Compound, Symmetry, Case, Functional, Remark, Result
Ba2RuNbO6, P4/mmm, -, WC, -, N(E) within ~0.2 eV of E_F 0.331 states/eV per atom; spin polarization near the Fermi level -15.26 %; maximum atom-resolved spin moment 0.687 μ_B
CoPtSi2, Pmm2, -, DFT (r2SCAN), doubtful, N(E) within ~0.2 eV of E_F 0.459 states/eV per atom
PtNiCu2Al4, Pmm2, -, DFT (r2SCAN), -, N(E) within ~0.2 eV of E_F 0.233 states/eV per atom
Cu2ThH2, "P6/mmm, hexagonal", -, DFT (PBEsol), -, N(E) within ~0.2 eV of E_F 0.507 states/eV per atom
Ga4Ni3, "C2/m, monoclinic", under +1.5% shear between [010] and [100], DFT (LDA), -, N(E) within ~0.2 eV of E_F 0.459 states/eV per atom
In2CN, "R-3m, rhombohedral", -, DFT (LDA), -, N(E) within ~0.2 eV of E_F 0.407 states/eV per atom; ⟨v_F⟩ 5.268 10⁵ m/s; Hill-averaged shear modulus G_H 80.87 GPa; polycrystalline Young's modulus (Hill) 207.0 GPa; C11 268.7 GPa; C12 108.2 GPa
Ti3MoSi3Ge, Pmm2, +2.4% biaxial strain in the (100) plane, DFT (PBEsol), -, N(E) within ~0.2 eV of E_F 0.633 states/eV per atom; half-trace of the in-plane stress tensor (compression negative) 3.613 GPa
PtZr, "Pm-3m, cubic", -, r2SCAN+rVV10, -, N(E) within ~0.2 eV of E_F 0.911 states/eV per atom; ⟨v_F⟩ 5.956 10⁵ m/s